Calculated properties

Task: estimate the r2SCAN result for Ba3Au2Sn2 (space group C2/m).
Answer: interband ε_2 at 0.5 eV 20, interband ε_2 at 0.75 eV 16, interband ε_2 at 1 eV 16, interband ε_2 at 1.25 eV 13, interband ε_2 at 1.5 eV 12 and interband ε_2 at 2 eV 13

Task: estimate the r2SCAN result for Ni3Ga2S2 (space group R-3m).
Answer: interband ε_2 at 3 eV 11 and interband ε_2 at 5 eV 6.9

Q: What does r2SCAN give for cubic Pt6Cu2B (space group Fm-3m, No. 225)?
A: The interband ε_2 at 0.5 eV is 151, the interband ε_2 at 0.75 eV is 101, the interband ε_2 at 1 eV is 39, the interband ε_2 at 1.25 eV is 22, the interband ε_2 at 1.5 eV is 26 and the interband ε_2 at 2 eV is 17.

Task: estimate the r2SCAN result for tetragonal MgPd12Al3 (space group P4/mmm, No. 123).
Answer: interband ε_2 at 3 eV 12 and interband ε_2 at 5 eV 5.5

Task: estimate the r2SCAN result for orthorhombic Y2Ag2Al3 (space group Cmcm, No. 63).
Answer: interband ε_2 at 0.5 eV 80, interband ε_2 at 0.75 eV 41, interband ε_2 at 1 eV 22, interband ε_2 at 1.25 eV 19, interband ε_2 at 1.5 eV 19 and interband ε_2 at 2 eV 17

Task: estimate the r2SCAN result for monoclinic Cu2AuAl2 (space group C2/m, No. 12).
Answer: interband ε_2 at 0.5 eV 23, interband ε_2 at 0.75 eV 43, interband ε_2 at 1 eV 64, interband ε_2 at 1.25 eV 40, interband ε_2 at 1.5 eV 30 and interband ε_2 at 2 eV 19

Task: estimate the r2SCAN result for SrZn2In2 (space group I4/mmm).
Answer: interband ε_2 at 3 eV 15 and interband ε_2 at 5 eV 4.0

Task: estimate the r2SCAN result for orthorhombic Mg2Pd2In (space group Fdd2, No. 43).
Answer: interband ε_2 at 0.5 eV 109, interband ε_2 at 0.75 eV 49, interband ε_2 at 1 eV 29, interband ε_2 at 1.25 eV 30, interband ε_2 at 1.5 eV 33 and interband ε_2 at 2 eV 19

Task: estimate the r2SCAN result for tetragonal La2Rh4CuSb3 (space group P-4m2, No. 115).
Answer: interband ε_2 at 0.5 eV 41, interband ε_2 at 0.75 eV 44, interband ε_2 at 1 eV 35, interband ε_2 at 1.25 eV 24, interband ε_2 at 1.5 eV 20 and interband ε_2 at 2 eV 15

Q: What does r2SCAN give for orthorhombic Sc3TaCo4 (space group Pmmm, No. 47)?
A: The interband ε_2 at 3 eV is 18 and the interband ε_2 at 5 eV is 11.

Q: What does r2SCAN give for cubic V6RhSn (space group Pm-3, No. 200)?
A: The interband ε_2 at 3 eV is 17 and the interband ε_2 at 5 eV is 9.7.

Task: estimate the r2SCAN result for RhIrPt (space group P4/nmm).
Answer: interband ε_2 at 3 eV 14 and interband ε_2 at 5 eV 4.3

Q: What does r2SCAN give for monoclinic Zr3NiBi (space group P21/m, No. 11)?
A: The interband ε_2 at 0.5 eV is 72, the interband ε_2 at 0.75 eV is 55, the interband ε_2 at 1 eV is 36, the interband ε_2 at 1.25 eV is 26, the interband ε_2 at 1.5 eV is 23 and the interband ε_2 at 2 eV is 17.

Q: What does r2SCAN give for CaIn2Ge (space group P4/mmm)?
A: The interband ε_2 at 0.5 eV is 37, the interband ε_2 at 0.75 eV is 29, the interband ε_2 at 1 eV is 29, the interband ε_2 at 1.25 eV is 27, the interband ε_2 at 1.5 eV is 24 and the interband ε_2 at 2 eV is 16.

Q: What does r2SCAN give for Ti4Mo3Pd (space group Pmmm)?
A: The interband ε_2 at 3 eV is 18 and the interband ε_2 at 5 eV is 11.

Task: estimate the r2SCAN result for orthorhombic PtAuGa (space group Imm2, No. 44).
Answer: interband ε_2 at 0.5 eV 76, interband ε_2 at 0.75 eV 54, interband ε_2 at 1 eV 42, interband ε_2 at 1.25 eV 29, interband ε_2 at 1.5 eV 21 and interband ε_2 at 2 eV 18

Q: What does r2SCAN give for monoclinic La2Co (space group C2/m, No. 12)?
A: The interband ε_2 at 3 eV is 15 and the interband ε_2 at 5 eV is 5.4.

Q: What does r2SCAN give for orthorhombic Zr3NiIr2Ga2Al (space group Amm2, No. 38)?
A: The interband ε_2 at 3 eV is 17 and the interband ε_2 at 5 eV is 12.

Task: estimate the r2SCAN result for orthorhombic Ca2LaIr2 (space group Immm, No. 71).
Answer: interband ε_2 at 3 eV 13 and interband ε_2 at 5 eV 6.9

Q: What does r2SCAN give for rhombohedral SrAl3Ge3 (space group R-3, No. 148)?
A: The interband ε_2 at 3 eV is 14 and the interband ε_2 at 5 eV is 13.

Q: What does r2SCAN give for orthorhombic Ba2MgIr2Ga (space group Ibam, No. 72)?
A: The interband ε_2 at 3 eV is 14 and the interband ε_2 at 5 eV is 3.4.

Task: estimate the r2SCAN result for monoclinic Sr2Cu2In3 (space group C2/m, No. 12).
Answer: interband ε_2 at 0.5 eV 60, interband ε_2 at 0.75 eV 37, interband ε_2 at 1 eV 30, interband ε_2 at 1.25 eV 26, interband ε_2 at 1.5 eV 28 and interband ε_2 at 2 eV 16

Q: What does r2SCAN give for orthorhombic Pd2PtCu3 (space group Cmmm, No. 65)?
A: The interband ε_2 at 0.5 eV is 38, the interband ε_2 at 0.75 eV is 35, the interband ε_2 at 1 eV is 33, the interband ε_2 at 1.25 eV is 26, the interband ε_2 at 1.5 eV is 22 and the interband ε_2 at 2 eV is 15.

Q: What does r2SCAN give for orthorhombic NbRhZn (space group Imm2, No. 44)?
A: The interband ε_2 at 0.5 eV is 46, the interband ε_2 at 0.75 eV is 37, the interband ε_2 at 1 eV is 37, the interband ε_2 at 1.25 eV is 33, the interband ε_2 at 1.5 eV is 21 and the interband ε_2 at 2 eV is 20.